Compound & Space group & Theory & Elastic constant C33 [GPa] & Elastic constant C44 [GPa] & Elastic constant C66 [GPa] \\
\hline
HoPO4 & I41/amd & MS2 & 379 & 75.0 & 19.7 \\
MgAgAs-type HfNiSn & - & r2SCANh & 273 & 84.6 & 84.6 \\
NaSi₃BO₈ & P-1 & vdW-DF3-opt2 & 117 & 56.3 & 37.3 \\
SmAlO₃ & Pnma & HSE06+D3 & 426 & 158 & 155 \\